MnCoP6 (C2/m) by DFT (r2SCAN) => a 10.99 Å, unit-cell edge length b 7.777 Å, c 7.842 Å
MnIr2Al4 (R-3m) by MVS => magnetization M 0.49 Bohr magnetons per atom
Ag2TeI6 (P-31m), ultrathin sheet, 2-layer by HISS+SOC => ionization potential 6.57 eV
strontium yttrium telluride SrY2Te4 (Cmcm), (110) slab, film thickness 8.3 Å by EV93 => ionization potential 5.01 eV
Ru-Ni-Cu compound RuNi2Cu (Cm), zinc on the copper site (Zn_Cu), substituted fraction x = 1/9 by DFT-PBEsol (remark: doubtful) => total magnetic moment per cell 6.374 Bohr magnetons
Zr-Co-Cu compound ZrCo4Cu (F-43m), cadmium on the copper site (Cd_Cu), substituted fraction x = 1/4 by PBEsol+DMFT => highest long-lived on-site d-electron moment in the paramagnetic (PM) phase 0.574 Bohr magnetons, largest instantaneous d-shell magnetic moment 1.527 Bohr magnetons
barium tungsten oxide Ba2WO5 (Pnma), iron on the tungsten site (Fe_W), substituted fraction x = 1/4 by DSH => calculated highest occupied to lowest unoccupied eigenvalue gap 2.907 eV, total magnetic moment per cell 4 Bohr magnetons, highest spin moment of any atom 3.690 Bohr magnetons
yttrium niobium boride YNb2B6, (10-10)-oriented film, thickness ≈ 14 Å, indexed as {11-20} in the underlying hexagonal cell, Cr substituted for the outermost Nb by hybrid DFT (HSE06) (remark: doubtful) => WF 5.49 eV
orthorhombic perovskite yttrium scandate by CAM-B3LYP => calculated largest eigenvalue gap in the neighborhood of the Fermi level 9.570 eV, calculated highest occupied to lowest unoccupied eigenvalue gap 9.570 eV [measured: YScO3 (phase not stated): band gap = 5.8 eV (film, co-sputtered on Ge)]
tin nickel fluoride Sn2NiF6 (P-3), (10-10) slab, film thickness 10.1 Å by r2SCAN+rVV10 => highest spin moment of any atom 1.733 Bohr magnetons
zinc cobalt fluoride Zn3CoF8 (C2/m) by r2SCAN+rVV10 (remark: doubtful: it includes the strain energy of another functional's geometry) => ΔEf -2.54 eV atom⁻¹
Ca-Au-In-Ga compound Ca2Au3InGa4 (P-4m2), neutral calcium on the gold site (Ca_Au) (5-fold site), supercell of 30 atoms by BEEF-vdW => density of states within about 0.4 eV of the Fermi energy 0.409 states/eV per atom
Ag-Al compound Ag8Al3 (C2/m), neutral aluminum monovacancy (V_Al) (next to 12 Ag), supercell of 33 atoms by DFT (LDA) => density of states within about 0.4 eV of the Fermi energy 0.287 states/eV per atom
barium palladium germanide BaPdGe2 (R-3m), (11-20) slab, film thickness 12.8 Å by vdW-DF3-opt1 (remark: doubtful: it includes the strain energy of another functional's geometry) => surface formation energy 0.88 J/m^2
Ga3Al5P8 (Amm2), neutral P vacancy (site 6 of 6), 32-atom cell by r2SCAN+D3(BJ)-ATM => highest spin moment of any atom 0.075 Bohr magnetons
monoclinic VTe2 (C2/m), sheet, 2 layers by HSE06+D3(BJ) => calculated band gap 0.00 eV
Ti2SiAs3 (P-4m2), neutral arsenic on the silicon site (As_Si), pure-element reservoirs, 48-atom supercell by hybrid DFT (HSE06) (remark: doubtful: it includes the strain energy of another functional's geometry) => E_form 0.32 eV
Pt-Cu compound Pt5Cu (C2/m), (110) slab, film thickness 10.7 Å by DFT (r2SCAN) => density of states within about 0.2 eV of the Fermi energy 1.186 states/eV per atom
Ti-Mo-Al compound TiMoAl4 (I-4m2), manganese on the molybdenum site (Mn_Mo), substituted fraction x = 1/4 by DFT (r2SCAN) => substitution energy -0.28 eV
Nb2CSe2, silicon on the carbon site (Si_C) in a sheet, substituted fraction x = 1/9 by SG4 (remark: doubtful: it includes the strain energy of another functional's geometry) => substitution energy 1.88 eV
Co-Ga-Sn compound Co2Ga3Sn (Fmm2) by PET-OMat-S (machine-learned potential) => shear modulus (VRH average) 48.82 GPa, Young's modulus E in the Hill approximation 124.8 GPa, highest Γ-point phonon frequency of the simulation cell 286.8 1/cm, polycrystalline Poisson's ratio ν (Hill average) 0.278, polycrystalline longitudinal elastic wave velocity vl 4.527 km/s, aggregate shear-wave velocity VS 2.511 km/s
Co-Ga compound CoGa2 (Cmcm), (001) slab, film thickness 17.2 Å by DFT (r2SCAN) => density of states within about 0.2 eV of the Fermi energy 0.451 states/eV per atom
ordered In0.25Ga0.125Al0.625N (Cm) by hybrid DFT (HSE06) => calculated largest eigenvalue gap in the neighborhood of the Fermi level 3.150 eV, calculated highest occupied to lowest unoccupied eigenvalue gap 3.150 eV
TiAl2 (Cmmm), Mn substituting for Al (site 1 of 3), 1 in 24 by DFT (r2SCAN) => density of states within about 0.4 eV of the Fermi energy 0.486 states/eV per atom, spin polarization near the Fermi level -4.53 %, highest spin moment of any atom 3.438 Bohr magnetons
Pt-Pd-Cu compound PtPd4Cu4 (I4/mmm), (100) slab, film thickness 8.0 Å by optPBE-vdW => calculated band gap 0.00 eV
cesium manganese chloride (Pm-3m) by hybrid DFT (HSE06) => calculated largest eigenvalue gap in the neighborhood of the Fermi level 5.244 eV, calculated highest occupied to lowest unoccupied eigenvalue gap 5.244 eV, highest spin moment of any atom 4.617 Bohr magnetons
strontium calcium mercury arsenide SrCaHgAs2 (Cmc21), (100) slab, film thickness 8.7 Å by DFT-PBEsol => ionization potential 4.00 eV
palladium copper phosphide Pd7CuP2 (I4/mmm), (100) slab, film thickness 7.8 Å by BEEF-vdW => density of states within about 0.2 eV of the Fermi energy 0.521 states/eV per atom
strontium nickel silicide SrNi2Si (Pmmn), (100) slab, film thickness 6.0 Å by HSE12s => calculated band gap 0.00 eV
PbSnSTe (010) (Cm), film thickness 10.7 Å by HISS => electron affinity (EA) 3.88 eV
barium thiosilicate (P21/m) by MACE-MPA-0 (machine-learned potential) => Debye temperature ΘD from the average sound velocity 220.2 K
Ca-Zn-Cd compound Ca3Zn2Cd2 (Immm) by DFT (LDA) => density of states within about 0.4 eV of the Fermi energy 0.676 states/eV per atom